[HSE06 (partly with r2SCAN force constants) + T-matrix and Boltzmann transport] 3C-SiC (No. 216), interstitial B (B(i)), defects of charge +3 at 1 × 10²⁰ cm⁻³, no scattering by free electrons or holes (remark: the same calculation in r2SCAN missed its lab check on dopants that give free carriers; the defect's scattering is probably a little low; may not be converged in the phonon mesh): lattice thermal conductivity κL at 200 K = 631 W/(m K), lattice thermal conductivity κL at 400 K = 259 W/(m K), lattice thermal conductivity κL at 600 K = 169 W/(m K)